CaMg2Pt (Cmcm)
functional: r2SCAN
R at λ = 450 nm: 58 %
R at λ = 550 nm: 64 %
R at λ = 633 nm: 69 %
R at λ = 650 nm: 70 %

CuIrHf$_4$ (P4/mmm)
functional: r2SCAN
product of resistivity and electron mean free path along the least favourable axis: 36.9 ×10⁻¹⁶ Ω m²

CrB-type niobium monoboride
functional: r2SCAN
bulk modulus: 273 GPa

Li4PuO5 (I4/m)
functional: r2SCAN
m$_e$*: 7.60 mₑ

MgS (F-43m)
functional: r2SCAN
number of electrons in occupied 3p states per S atom: 5.5
band center ε_3p − E$_{VBM}$ of occupied S states: -1.24 eV

Cs3Cu3P2 (R-3m)
functional: r2SCAN+rVV10
energy above the convex hull: 0.0 meV per atom
cohesive energy of the solid: 3.12 eV/atom
calculated density: 4.84 g/cm^3

C$_9$H$_8$N$_2$O$_7$ (Fdd2)
functional: r2SCAN+rVV10
heat of formation: -0.45 eV/atom

ordered Hg$_{0.5}$Cd$_{0.5}$Te$_{0.5}$Se$_{0.5}$ (R3m)
functional: HSE06+SOC
smallest eigenvalue of the electron effective-mass tensor: 0.036 mₑ
largest principal electron effective mass: 0.068 mₑ
conduction-band density-of-states effective mass: 0.036 mₑ
electron effective density of states (Nc) at 300 K: 1.7e+17 cm^-3
valence-band hole effective mass: 0.16 mₑ
hole effective mass along the lightest direction: 0.11 mₑ

Ga$_6$Cu$_4$Ca (P-6m2)
functional: r2SCAN
interband part of Im ε(ω) at a photon energy of 0.5 eV: 148
interband part of Im ε(ω) at a photon energy of 0.75 eV: 75
interband part of Im ε(ω) at a photon energy of 1 eV: 64
interband part of Im ε(ω) at a photon energy of 1.25 eV: 49
interband part of Im ε(ω) at a photon energy of 1.5 eV: 38
interband part of Im ε(ω) at a photon energy of 2 eV: 24

NiN2Se2 (C2/m)
functional: r2SCAN+rVV10
calculated band gap E$_g$: 0.17 eV

V$_2$TiNa$_2$S$_6$ (C2/m)
functional: r2SCAN
heat of formation: -1.40 eV/atom

InSb$_3$ (Cmcm)
functional: r2SCAN+rVV10
number of electrons in occupied 5s states per In atom: 1.3
band center ε_5s − E$_F$ of occupied In states: -5.19 eV
number of electrons in occupied 5p states per In atom: 1.8
number of electrons in occupied 5s states per Sb atom: 1.7
band center ε_5s − E$_F$ of occupied Sb states: -9.00 eV
number of electrons in occupied 5p states per Sb atom: 3.2